DFT results

Within r²SCAN, Zr<sub>2</sub>VPdN (zirconium vanadium palladium nitride) (P4/mmm, tetragonal) is found to have a ρλ product along the least favorable axis of 44.4 ×10⁻¹⁶ Ω m². C12H10N2O5Pb (Cc) was studied in r²SCAN+rVV10, where its E(VB) − E(VB−1) equals 0.00 eV. Ba<sub>2</sub>Zn<sub>2</sub>SnAs<sub>4</sub> (barium zinc tin arsenide) (C2/m, monoclinic) was studied in r²SCAN+rVV10, where its minimum zinc–arsenic bond distance d<sub>min</sub> equals 2.52 angstrom, its minimum tin–arsenic bond distance d<sub>min</sub> equals 3.04 angstrom and its minimum barium–arsenic bond distance d<sub>min</sub> equals 3.30 angstrom. YRh4Sn6 (I-42m) was studied in r²SCAN, where its stiffness coefficient c<sub>11</sub> equals 206 GPa, its stiffness coefficient c<sub>12</sub> equals 70.4 GPa, its stiffness coefficient c<sub>13</sub> equals 78.3 GPa, its stiffness coefficient c<sub>33</sub> equals 222 GPa, its stiffness coefficient c<sub>44</sub> equals 53.3 GPa and its stiffness coefficient c<sub>66</sub> equals 37.1 GPa.